DFT results

## rhombohedral MgZn2O3 in R3m, No. 160, thickness: 300, lifetime: 1
a device simulation on DFT inputs results
photoresponsivity at 222 nm: 157 mA/W
log10 of the photocurrent density in nA/cm² under sunlight: -6
EQE(λ = 222 nm): 87 %
longest wavelength at half-maximum response: 268 nm